First-principles data

formula	space group	method	K$_{0}$ [GPa]
VCrW	I4mm	SevenNet-l3i5 (machine-learned potential)	224
LuSc$_{2}$AlN$_{4}$	R3m, #160	PET-OMAD-S (machine-learned potential)	193